DFT results

When a 2-atom Ti cluster on TiN(111), with a full layer of NH in the places of the next N (lowest form found, including any reaction with the surface) is calculated with r²SCAN+rVV10 (remark: this method missed its lab check; it reacts with the surface, and a lower structure may well be missing; an idealized termination), the energy released per atom when isolated adatoms aggregate into the cluster (positive if exothermic) is -0.06 eV and the E/atom above the bulk metal is -0.90 eV.

When a 4-atom Pt cluster on monolayer MoTe2 (lowest form found, unreacted with the surface) is calculated with DFT-PBEsol (remark: the same calculation in r2SCAN+rVV10 missed its lab check), the energy released per atom when isolated adatoms aggregate into the cluster (positive if exothermic) is 0.54 eV, the ΔE for detaching one adatom to infinite separation on the surface is 1.26 eV, the E/atom above the bulk metal is 1.87 eV and the dissociation energy into adsorbed 2-atom and 2-atom clusters is 2.19 eV.

When cluster of 4 Sn atoms on Ag(111) (lowest-energy isomer identified, without surface reaction) is calculated with r²SCAN+rVV10 (remark: this method missed its lab check), the energy released per atom when isolated adatoms aggregate into the cluster (positive if exothermic) is 0.62 eV, the ΔE for detaching one adatom to infinite separation on the surface is 0.78 eV, the binding energy per atom relative to free atoms (positive = bound) is 3.59 eV and the dissociation energy into adsorbed 2-atom and 2-atom clusters is 0.99 eV.

We ran RPBE on a 5-atom Nb cluster on bare cubic TaN(100), distorted (lowest form found, unreacted with the surface) (remark: the same calculation in r2SCAN+rVV10 missed its lab check; rests on an intact structure that is metastable against reacting with the surface; a soft, vacancy-free slab, unlike the real crystal) and found that its energy released per atom when isolated adatoms aggregate into the cluster (positive if exothermic) is 1.47 eV, its ΔE for detaching one adatom to infinite separation on the surface is 1.40 eV, its E/atom above the bulk metal is 1.19 eV, its binding energy per atom relative to free atoms (positive = bound) is 5.20 eV and its dissociation energy into adsorbed 3-atom and 2-atom clusters is 2.24 eV.

We ran HSE06+D3(BJ)//r²SCAN+rVV10 on a 6-atom In cluster on hydroxylated monoclinic HfO2(-111), with 2.3 terminal OH and 2.3 bridging OH per nm² (lowest form found, unreacted with the surface) (remark: the same calculation in r2SCAN+rVV10 missed its lab check) and found that its energy released per atom when isolated adatoms aggregate into the cluster (positive if exothermic) is 0.46 eV, its binding energy per atom relative to free atoms (positive = bound) is 1.99 eV and its dissociation energy into adsorbed 4-atom and 2-atom clusters is 1.18 eV.

We ran DFT-PBEsol on a 6-atom Rh cluster on the bare IrO$_{2}$(110) surface (lowest-energy isomer identified, without surface reaction) (remark: the same calculation in r2SCAN+rVV10 missed its lab check; the thin slab distorts) and found that its energy released per atom when isolated adatoms aggregate into the cluster (positive if exothermic) is 1.12 eV, its ΔE for detaching one adatom to infinite separation on the surface is 0.78 eV, its E/atom above the bulk metal is 1.27 eV, its binding energy per atom relative to free atoms (positive = bound) is 5.40 eV, its dissociation energy into adsorbed 4-atom and 2-atom clusters is 1.01 eV and its dissociation energy into adsorbed 3-atom and 3-atom clusters is 2.27 eV.

When a 2-atom Ti cluster on bare wurtzite ZnO(10-10) (lowest form found, including any reaction with the surface) is calculated with rev-vdW-DF2 (remark: the same calculation in r2SCAN+rVV10 missed its lab check; may include a change of the surface itself; an atom lies within the surface; it reacts with the surface, and a lower structure may well be missing), the energy released per atom when isolated adatoms aggregate into the cluster (positive if exothermic) is -0.06 eV and the E/atom above the bulk metal is -2.89 eV.

When a supported tantalum cluster of 2 atoms on uncovered CoSi$_{2}$(111) (Si-Co-Si trilayer-terminated) (lowest-energy isomer identified, without surface reaction) is calculated with RPBE (remark: the same calculation in r2SCAN+rVV10 missed its lab check), the energy released per atom when isolated adatoms aggregate into the cluster (positive if exothermic) is -1.08 eV, the ΔE for detaching one adatom to infinite separation on the surface is -2.16 eV, the E/atom above the bulk metal is 1.05 eV and the binding energy per atom relative to free atoms (positive = bound) is 6.43 eV.